When BiSbSeTe2 (Cm) is calculated with PET-OMat-S (machine-learned potential), the volume is 34 Å³/atom.